Computed values

compound	space group	system	theory	remark	result
Al2HgS4	P-42c, No. 112	-	r2SCAN+rVV10	-	shear modulus of elasticity 23 GPa; Young's modulus E 58 GPa
Hf4RbN5	P6_3/mmc, No. 194	-	DFT (r2SCAN)	-	formation enthalpy -1.68 eV per atom
PtNiLa2O6	P2_1/c, No. 14	-	hybrid DFT (HSE06)	-	formation enthalpy -2.31 eV per atom
SnAg2Te3	Imm2, No. 44	-	r2SCAN+rVV10	-	net magnetization 0.00 Bohr magnetons per atom
GeIrO4	P2/m	(001) surface, slab: large	DFT (r2SCAN)	-	r²SCAN ΔE_ads(H) -0.72 eV; adsorption energy of OOH calculated with the r²SCAN functional 4.91 eV; r2SCAN adsorption energy of H relative to that of OOH -5.63 eV
Zn2Li5N3	R3m, No. 160	elements: metals	DFT (r2SCAN)	-	formation energy E_f of the most favorable swap defect between two different elements 0.33 eV
TeF6	R-3	-	optB86b-vdW	-	net magnetization 0.00 Bohr magnetons per atom
(101) MgLi6Te4 surface	P-4m2, No. 115	-	DFT (r2SCAN)	may be polar	surface formation energy 0.38 J/m²